At the r²SCAN on r²SCAN+rVV10 geometries level, a free-standing (101) film of 6 cation layers cut from anatase (I41/amd) TiO2 (2×1 cell, bare, doped with 2 Sc for Ti and 1 O vacancy per 39 Å² cell, dopants in the middle layers) (remark: not checked against measurements) shows a solution energy (taking up bixbyite Sc2O3 and giving off rutile TiO2) of 0.875 eV per Sc and a magnitude of the change on doping in the vacuum-level step of 0.26 eV.